Computed values

Calculations on NiAl3 [C2/m] (+2% uniaxial strain along [100], other dimensions held) with DFT-HSE06 (remark: doubtful: it relaxed to a cell whose proportions differ from the given one's by over 8%) yield a lowest Γ-point phonon frequency excluding acoustic modes (imaginary reported as negative) of 109.9 cm-1.